First-principles data

polar orthorhombic (Pca21) HfO2 with Be on 3.12% of the cation sites and compensating vacancies on 1.56% of the O sites, epitaxial constraint: polar phase (001), biaxial strain 0%, orientation of lowest energy for this phase, 1 SQS, Hf31BeO63; LDA (remark: not checked against measurements); shortest cell edge in the pseudocubic setting: 4.990 Å; length of the middle pseudocubic axis: 4.992 Å; largest of the three pseudocubic cell lengths: 5.182 Å